[r2SCAN on HSE06 geometries] sinoite (Si2N2O), substitutional Al impurity at the Si site neighboring a substitutional Al impurity at the Si site, charge +1, spin 3/2, about C1 symmetry, nucleus: N with 2 Si at 1.77 to 1.78 Å and 1 Al at 1.89 Å, 2.91 Å from the atom with the most spin: e²Qq/h (¹⁴N) = 3.53 MHz, N↑ − N↓ in the atom's Voronoi cell = 0.626 electrons
[r2SCAN on HSE06 geometries] β-Si3N4 [P63/m], Si on N's site next to Ti on Si's site, charge +2, spin 3/2, on the N site with 3 Si at a mean 1.74 Å, about Cs symmetry, nucleus: N with 3 Si at 1.72 to 1.76 Å, 3.34 Å from the atom with the most spin, mean of 2 alike (remark: the ground state is unsure): e²Qq/h (¹⁴N) = -2.32 MHz, N↑ − N↓ in the atom's Voronoi cell = 0.041 electrons
[r2SCAN on HSE06 geometries] wurtzite AlN [P63mc], B on Al's site next to Y on Al's site, charge +1, spin 1/2, about Cs symmetry, nucleus: N with 3 Al at 1.91 to 1.94 Å and 1 Y at 2.96 Å, with the most spin: e²Qq/h (¹⁴N) = 5.34 MHz, N↑ − N↓ in the atom's Voronoi cell = 0.783 electrons
[r2SCAN on HSE06 geometries] h-BN [P63/mmc, #194], substitutional Be impurity at the B site neighboring a substitutional Al impurity at the B site, at the measured lattice, charge +1, spin 1, about C1 symmetry, nucleus: N with 2 B at 1.44 to 1.45 Å and 1 Be at 1.58 Å, 2.73 Å from the atom with the most spin: e²Qq/h (¹⁴N) = 3.03 MHz, N↑ − N↓ in the atom's Voronoi cell = 0.312 electrons